DFT results

## YLaSi2 (Pmc21), on the lattice of CaLaSi2
HSE results
calculated energy band gap: 0.00 eV

## Cu2HOCl (P4mm, tetragonal)
HSE06+D3(BJ) results
calculated energy band gap: 1.70 eV

## ZnGePAs (Cc)
HSE results
calculated energy band gap: 1.61 eV

## Ba2CaCdC4O12 (Pm)
LDA results
calculated energy band gap: 3.33 eV